[r²SCAN] GaTi4C2(021) surface (Cmcm), terminated by Ga over Ti and, on the other side, terminated by Ti over C: mean surface energy = 2.62 J/m², mean tensile surface stress averaged over directions = 2.2 N/m
[r²SCAN] WRu3 (Pmm2), (010) surface, ending in WRu over 2 Ru and, on the other side, ending in 2 Ru over WRu: mean surface energy = 2.65 J/m², mean tensile surface stress averaged over directions = 3.0 N/m
[r²SCAN] HgMg3S4(110) surface (P-43m), terminated by MgHgS2 over Mg2S2 and, on the other side, terminated by Mg2S2 over MgHgS2: mean surface energy = 0.56 J/m², filled surface states above valence top = 0.25 eV, mean tensile surface stress averaged over directions = 0.0 N/m
[r2SCAN+rVV10] AlAgTeS(11-1) surface (Cc), terminated by Ag over S and, on the other side, terminated by Te over Al: mean surface energy = 0.54 J/m², mean tensile surface stress averaged over directions = 0.1 N/m
[r²SCAN] Zn3RuSc2(01-12) surface (R-3m), terminated by 2 Zn over Sc and, on the other side, terminated by Sc over RuZn: mean surface energy = 1.65 J/m², mean tensile surface stress averaged over directions = 1.3 N/m
[r²SCAN] HgAg2SiSe2S2(001) surface (C2), terminated by half a layer of Hg over Se: mean surface energy = 0.28 J/m², mean tensile surface stress averaged over directions = 0.1 N/m
[r2SCAN+rVV10] La3GaO (Pm-3m), (111) surface, ending in O over La3Ga and, on the other side, ending in La3Ga over O: mean surface energy = 1.21 J/m², mean tensile surface stress averaged over directions = 0.6 N/m
[r2SCAN+rVV10] ZnCd4Se5(01-120) surface (R3m), terminated by ZnCd4Se5 over ZnCd4Se5: mean surface energy = 0.47 J/m², mean tensile surface stress averaged over directions = 0.3 N/m
[r²SCAN] Ti3N(11-23) surface (R-3c), terminated by N over 2 Ti and, on the other side, terminated by 2 Ti over Ti: mean surface energy = 2.25 J/m², mean tensile surface stress averaged over directions = 1.1 N/m
[r2SCAN+rVV10] Ga2Ca5Sb6(010) surface (Pbam), terminated by Sb over Sb and Ca and, on the other side, terminated by Sb over Ga: mean surface energy = 0.78 J/m², mean tensile surface stress averaged over directions = 0.4 N/m
[r2SCAN+U] huntite-type TbFe3B4O12(11-23) surface, terminated by O over 2 O and, on the other side, terminated by O over 3 O: mean surface energy = 1.04 J/m², filled surface states above valence top = 0.74 eV, empty surface states below conduction bottom = 0.53 eV, mean tensile surface stress averaged over directions = 1.3 N/m
[r²SCAN] InBiO3(11-1) surface (C2/c), terminated by O over BiO and, on the other side, terminated by O over BiO2: mean surface energy = 0.89 J/m², filled surface states above valence top = 0.27 eV, mean tensile surface stress averaged over directions = -0.2 N/m
[r²SCAN] cubic perovskite BaNbO3 (Pm-3m), (110) surface, ending in BaNbO over 2 O and, on the other side, ending in 2 O over BaNbO: mean surface energy = 1.79 J/m², mean tensile surface stress averaged over directions = -0.8 N/m
[r²SCAN] Ti5Mn3 (P4/mmm), (101) surface, ending in Ti over Ti, Ti, Ti and Ti and, on the other side, ending in Mn over Mn and Mn: mean surface energy = 1.82 J/m², mean tensile surface stress averaged over directions = 1.7 N/m
[r²SCAN] FeScGe(0001) surface (P-62m), terminated by Fe3Ge2 over Sc3Ge and, on the other side, terminated by Sc3Ge over Fe3Ge2: mean surface energy = 1.88 J/m², mean tensile surface stress averaged over directions = 1.9 N/m
[r2SCAN+rVV10] SnHgAg2TeSe3(110) surface (Cm), terminated by half a layer of Te over Ag and, on the other side, terminated by half a layer of Te over Hg: mean surface energy = 0.47 J/m², mean tensile surface stress averaged over directions = 0.3 N/m
[r²SCAN] Zr3Y4O12(2-31) surface (P1), terminated by 3 O over Y4Zr3O9 and, on the other side, terminated by Y4Zr3O9 over 3 O: mean surface energy = 1.37 J/m², mean tensile surface stress averaged over directions = 1.1 N/m
[r2SCAN+rVV10] CuGeAsTe(10-11) surface (R3m), terminated by half a layer of Cu over Te and, on the other side, terminated by half a layer of Cu over As: mean surface energy = 0.59 J/m², mean tensile surface stress averaged over directions = 1.4 N/m
[r²SCAN] Ag3Pt(110) surface (Pm-3m), terminated by PtAg over 2 Ag and, on the other side, terminated by 2 Ag over PtAg: mean surface energy = 1.31 J/m², mean tensile surface stress averaged over directions = 1.2 N/m
[r²SCAN] Cu2LaGe2(101) surface (I4/mmm), terminated by Cu over Ge and, on the other side, terminated by La over Cu: mean surface energy = 1.42 J/m², mean tensile surface stress averaged over directions = 0.8 N/m
[r²SCAN] SnNb2C MAX phase(0001) surface, terminated by Sn over Nb and, on the other side, terminated by Nb over C: mean surface energy = 1.79 J/m², mean tensile surface stress averaged over directions = 3.4 N/m
[r²SCAN] Pd4Y3(10-11) surface (R-3), terminated by Pd over Y, Pd and Y and, on the other side, terminated by Pd over Y, Y, Pd and Pd: mean surface energy = 1.38 J/m², mean tensile surface stress averaged over directions = 1.3 N/m
[r²SCAN] SrP3 (C2/m), (110) surface, ending in P over P and, on the other side, ending in Sr over P: mean surface energy = 0.70 J/m², mean tensile surface stress averaged over directions = 0.9 N/m
[r²SCAN] Zn2GeSiP4(101) surface (I-4), terminated by Zn over P and Ge and, on the other side, terminated by P over Zn: mean surface energy = 1.14 J/m², mean tensile surface stress averaged over directions = 1.0 N/m